DFT results

formula	symmetry	system	method	remark	work function [eV]
Sc3NiAl3Si2	-	(10-10) film, about 11 Å thick (on the ordered crystal's own axes), with Y for the outermost Sc	mBEEF	-	2.92
(110)-oriented cubic MgSnSr2 surface	Fm-3m	thickness t = 8.5 Å	DFT-LDA	doubtful	3.33
(0001)-oriented trigonal AsCuZn surface	P-3m1	thickness t = 7.2 Å	HSE06 hybrid DFT	-	5.31
MnFe2Ni	R-3m	(11-20) surface, 4.9 Å film	GGA-PBEsol	doubtful	4.27
(110)-oriented tetragonal BiInMgSn surface	P4mm	thickness t = 12.2 Å	DFT-LDA	doubtful: the cells may differ in a second way, such as a distortion that only some of them made, so their differences needn't come from the stated change	4.27
Ca2Cu2Ga	-	(100) slab, with a thickness of about 8 Å	GAM	-	3.04
(100)-oriented tetragonal AsTa3 surface	I-4	thickness t = 12.9 Å	GGA-PBEsol	-	3.82
(110)-oriented tetragonal NiTi2 surface	I4/mmm	thickness t = 12.6 Å	GGA-PBEsol	-	4.00